formula & system & theory & remark & activation free energy at 25 °C (largest rise from the reactants or any earlier minimum) [kJ/mol] & log10 k (Eyring, per bond, k in s⁻¹, 25 °C, 1 M etchant) \\
\hline
the aqueous cleavage of the Si-Cl bond of SiCl2(OH)-Cl by HF & 3 further explicit waters, etchant at 1 mol/L, associative path & LC-ωPBE-D3(BJ)/SMD//B3LYP-D4 & this method missed its lab check & 49.7 & 4.1 \\